Computed values

Q: What does HSE06 give for Sr₃CeTh₂N₆ [C2/m, #12]?
A: The calculated band gap is 1.96 eV.